| Formula | Symmetry | System | Theory | Remark | Result |
|---|---|---|---|---|---|
| bare Si(100), with buckled dimers (p(2×2)) | - | C atom (in C6H18N3Ti; bonded to 3 H and N; C-N 1.44 Å; one of 5 alike) of the adsorbed product of the step Ti(NMe2)4 → Ti(NMe2)3* + NMe2*, coverage 0.85 per nm² | r2SCAN ΔSCF on r2SCAN+rVV10 geometries | its lab check passed, but had no case like this; the product may have lower forms | core-level C 1s binding energy (from the vacuum level of the adsorbate-free surface, calibrated to one measured line) 291.06 eV |
| monoclinic ZrO2 | P21/c | C on O's site next to Ti on Zr's site, charge +1, spin 1/2, on the O site with 3 Zr at a mean 2.09 Å, about C1 symmetry, nucleus: Ti with 1 C at 1.97 Å and 6 O at 1.98 to 2.28 Å, part of the defect, 1.97 Å from the atom with the most spin | PBEsol on HSE06 geometries | not checked against measurements; this charge is never the stable one; the sign means little, as η is near 1 | quadrupole coupling eQVzz/h of ⁴⁷Ti 30.8 MHz |
| wurtzite GaN | P63mc | Ge–Cd defect pair (Ge(Ga)–Cd(Ga)), lowest-energy structure taken separately for each charge | DFT-HSE06 | not checked against measurements | change in formation energy at a hydrostatic volume change of -1.5% (charge +1, Fermi level at the valence band top) 141 meV; change in formation energy at a hydrostatic volume change of +1.5% (charge +1, Fermi level at the valence band top) -138 meV; change in formation energy at -2% biaxial strain in the (001) plane (charge +1, Fermi level at the valence band top) 293 meV; change in formation energy at +2% biaxial strain in the (001) plane (charge +1, Fermi level at the valence band top) -194 meV; change in formation energy at -1% strain under uniaxial stress along [100] in the most favourable orientation (charge +1, Fermi level at the valence band top) 56 meV; change in formation energy at +1% strain under uniaxial stress along [100] in the most favourable orientation (charge +1, Fermi level at the valence band top) -52 meV |
| uncharged 180° domain wall in an NbOI2-type monolayer of NbOClBr (Cl and Br on alternate bridges, with the metals paired across Cl) | - | started within a pair of chains, two walls per 2 cells | DFT (LDA) | not checked against measurements; the wall may be at a saddle, and functionals differ widely | wall energy (negative if stripes are preferred) 0.08 meV/Å; peak polar displacement between the walls as a share of the uniform layer's 0.34 |
| β-Ga2O3 | C2/m | N–Mg defect pair (N(O)–Mg(Ga)), charge +3, spin 1/2, on the O site with 3 Ga at a mean 1.91 Å and the Ga site with 6 O at a mean 2.00 Å, about C1 symmetry, nucleus: Ga with 4 O at 1.77 to 1.98 Å, 2.58 Å from the atom with the most spin | r2SCAN on HSE06 geometries | - | quadrupole coupling eQVzz/h of ⁶⁹Ga 50.7 MHz; net spin on the atom (in its Voronoi cell) 0.015 electrons |
| amorphous In-Zn oxide (In:Zn = 2:1) | - | In atom (bonded to 6 O; 2.88 Å from the defect) at interstitial H (charge +1; as a hydroxyl; nearest metals Zn at 2.4 Å, Zn at 2.6 Å, In at 2.7 Å, In at 2.9 Å and In at 2.9 Å) | DFT-r2SCAN | not checked against measurements; a learned potential made the glass; without the cell's charged background, about 0.2 eV higher per unit of positive charge; with the core hole its sign may differ | initial-state In 1s binding-energy shift (relative to its element's mean in the defect-free film) 0.52 eV; initial-state In 1s binding-energy shift (relative to the same atom without the defect) 0.34 eV |
| clean (0001) surface of ruthenium | - | surface Ru atom (bonded to 9 Ru, and to Hf of the adsorbate; 0.1 Å below the adsorbate-free surface's top heavy atom) beside intact adsorbed Hf(OtBu)4, at a coverage of 0.63/nm² | r2SCAN+rVV10 | - | shortest bond length Ru-Ru 2.54 Å; longest bond length Ru-Ru 2.86 Å; bond length Ru-Hf (to the adsorbate) 2.59 Å |
| α-cristobalite SiO2(101) with 4.9 single silanols per nm² | - | band of the O-H stretch of OH bonded to Al and Hf (one mode per cell) at the reacting site after the step Hf-O-H* + AlMe3 → Hf-O-AlMe2* + CH4 (earlier: HfCl4 binds at O-H and loses Cl as HCl, then H2O replaces the grafted group's Cl with OH, releasing HCl (three times)), 1.6 nm² cell | rev-vdW-DF2 | the product may have lower forms | mean length of the stretching bonds 0.968 Å |